Simulation summary

| compound | space group | system | functional | F adsorption energy (r2SCAN) [eV] |
|---|---|---|---|---|
| MoHfSi | Pnma | (101) slab, slab: large | r²SCAN | -2.399 |
| ZrTaN | P4/nmm | (001) surface | r²SCAN | -1.639 |
| Nb2Cu3O8 | P-1 | (112) slab | r²SCAN | 0.211 |
| D022 Ga3Nb | - | (112) slab | r²SCAN | -1.354 |
| Tc2NbTi | Fm-3m | (110) slab | r²SCAN | -2.079 |
| Zr3Tc2Al | P-3m1 | (11-20) surface, slab: large | r²SCAN | -2.567 |
| ZrHf4C4 | C2/m | (31-2) slab, slab: large | r²SCAN | -2.35 |
| Co3FeTb2 | R-3m | (10-11) slab | r²SCAN | -2.393 |
| ThFe2Si2 | I4/mmm | (001) surface | r²SCAN | -2.578 |
| Fe2LaSi2 | I4/mmm | (001) slab | r²SCAN | -2.258 |
| ZrNb2C3 | Immm | - | r²SCAN | -1.46 |
| Al2ZnPt5 | Pbam | (041) slab, slab: large | r²SCAN | -1.015 |